First-principles data

With DFT (r2SCAN), we obtain for Ba2F5 (Ibam) an average QTAIM charge of Ba of 1.73 e and an average QTAIM charge of F of -0.69 e.
With r2SCAN+rVV10, we obtain for RbCrSnTe3 (P2_1/m, #11) an average QTAIM charge of Rb of 0.79 e, an average QTAIM charge of Cr of 1.05 e, an average QTAIM charge of Sn of 0.48 e and an average QTAIM charge of Te of -0.77 e.
With r2SCAN+U, we obtain for Rb3Cu2InF9 (C2/m) an average QTAIM charge of Rb of 0.90 e, an average QTAIM charge of Cu of 1.14 e, an average QTAIM charge of In of 2.15 e and an average QTAIM charge of F of -0.79 e.
With DFT (r2SCAN), we obtain for Mg2NiAu (P4/mmm, #123) an average QTAIM charge of Mg of 1.59 e, an average QTAIM charge of Ni of -1.60 e and an average QTAIM charge of Au of -1.57 e.